At the DFT-r2SCAN level, an O atom (bonded to 1 In and 2 Ga; 3.29 Å from the defect) at an O vacancy (charge +2; the missing O was bonded to 1 In, 1 Ga and 1 Zn; nearest metals Zn at 1.9 Å, In at 2.2 Å, Zn at 2.5 Å, Ga at 3.1 Å and Zn at 3.4 Å) in a-InGaZnO4 model prepared by cooling at 270 K/ps (remark: such values missed their lab check; a learned potential made the glass; includes a lasting rearrangement of the glass; the sign means little, as η is near 1) shows a ¹⁷O quadrupole coupling constant (C_Q) of 4.49 MHz and a quadrupolar asymmetry parameter η_Q of 0.91.
At the HSE06 on r2SCAN geometries level, an O atom (bonded to 3 Ga; 3.03 Å from the defect) at an O vacancy with one H 2.2 Å away (charge -1; as H on metal; the missing O was bonded to 3 Ga; the metals nearest to the vacant site are Ga at 1.5 Å, Ga at 1.6 Å, Ga at 2.2 Å, In at 3.2 Å and Ga at 3.4 Å) in a-In-Ga-O (cation ratio In:Ga = 1:5) (remark: such values missed their lab check; a learned potential made the glass; metals trap two of the electrons, and in HSE06 such forms are almost never as stable as charge +1) shows a ¹⁷O quadrupole coupling constant (C_Q) of 5.01 MHz.
According to HSE06 on r2SCAN geometries, an O atom (bonded to 3 Ga; 3.12 Å from the defect) at an O vacancy (charge 0; the missing O was bonded to 1 In and 3 Ga; nearest metals Ga at 1.5 Å, Ga at 2.0 Å, Ga at 2.4 Å, In at 2.5 Å and Ga at 3.2 Å) in amorphous multicomponent oxide with In, Ga and Zn cations in a mole ratio of 1:4:1 (remark: such values missed their lab check; a learned potential made the glass) has a ¹⁷O quadrupole coupling constant (C_Q) of 4.81 MHz.
At the HSE06 on r2SCAN geometries level, an O atom (bonded to 2 In and 1 Zn at 1.86 to 2.09 Å) in a-In-Zn-O (cation ratio In:Zn = 2:1) (defect-free, quenched sample 6) (remark: such values missed their lab check; a learned potential made the glass) shows a ¹⁷O quadrupole coupling constant (C_Q) of 4.13 MHz.